{"compound": "amorphous indium gallium oxide with an atomic In:Ga ratio of 3:1", "system": "In atom (bonded to 6 O; 3.25 Å from the defect) at an O vacancy holding two H (charge +2; as one H on metal and a hydroxyl; the missing O was bonded to 3 In; nearest metals In at 1.8 Å, In at 2.2 Å, In at 2.3 Å, In at 3.7 Å and In at 3.7 Å)", "method": "LAK on r²SCAN geometries", "remark": "such values missed their lab check, which had only other elements; a learned potential made the glass", "quadrupole coupling C_Q of ¹¹⁵In [MHz]": 143}
{"compound": "rhombohedral InGaZnO₄ (R3m) with Lu substituting for 25% of the In (3.1×10²¹ dopants per cm³)", "system": "gallium and zinc occupying different crystal layers, neutral dopant superlattice, r2SCAN cell parameters of the undoped host, SOC excluded", "method": "TASK on r²SCAN geometries", "remark": "the same calculation in HSE06 missed its lab check", "computed change in the band gap on doping (between the host-like band edges) [eV]": 0.292}